formula & symmetry & system & theory & remark & mean distance from the Ba site to its 9 nearest neighbours [Å] \\
\hline
BaC2 & C2/m & on the lattice of CaC2 & DFT (r2SCAN) & doubtful: a control may not isolate what it is meant to, or may not be quite as described & 2.786 \\